DFT results

| formula | system | method | remark | reaction energy of passivation with H2 as the atomic reservoir, EF at midgap of amorphous InGaZnO4 (negative if exothermic) [eV] |
|---|---|---|---|---|
| V_O + H near the interface of a-SiO2 on a-InGaZnO4 (model 2) | in the amorphous InGaZnO4, 2.1 Å away from interface 2 | HSE06 | one site in one model; a lower structure may be missing; the passivant doesn't stay bonded at the defect; its depth differs with its charge; not checked against measurements | -1.53 |